Computed values

formula  space group  system  theory  linear thermal expansion coefficient at room temperature from molecular dynamics with a DFT-corrected potential [ppm/K]
Ba3GaO5  I4/mcm  -  PET-OMat corrected by r2SCAN, by classical dynamics at 300 K  22.6
CrB-type NiB  -  temperature: 1600  PET-MAD corrected by r2SCAN, by classical dynamics at 300 K  12.3
cubic CaZrF6  Fm-3m  -  PET-MAD corrected by r2SCAN, by classical dynamics at 300 K  -10.5
Cu5O2(AsO4)2  P-1, #2  -  PET-OMat corrected by r2SCAN, by classical dynamics at 300 K  11.5